Calculated properties

Formula; System; Functional; Remark; Contrib. of named motion to band [%]
bare Si(001) slab with the (2×1) reconstruction; "band of the rock of GeH3 bonded to Si (mixed with the motion of the slab's own bonds; 2 modes per cell) at the reacting site after the step GeH4(g) → GeH3* + H* (at the two atoms of one dimer (bare Si and bare Si)), in-plane cell area of 2.4 nm²"; r²SCAN+rVV10; the product may have lower forms; 78
β-Si3N4(0001) with 6.0 NH2/nm² and 6.0 NH/nm²; "band of the rock of CH3 bonded to N (mixed with the antisymmetric deformation of CH3 bonded to N; the highest in wavenumber of 4 such; one mode per cell) at the reacting site after the step N-H* + SiMe2(NMe2)2 → N-SiMe2(NMe2)* + HNMe2, in-plane cell area of 1.5 nm²"; r²SCAN+rVV10; the product may have lower forms; 59
amorphous SiO2 slab bearing 4.1 OH per square nanometer of surface; "band of the bend of OH bonded to Si (the 2nd highest in wavenumber of 3 such; one mode per cell) at the reacting site after the step O-H* + SiMe2(NMe2)2 → O-SiMe(NMe2)2* + CH4, in-plane cell area of 1.5 nm²"; r²SCAN+rVV10; "one small patch, and a learned potential made the glass; the product may have lower forms"; 70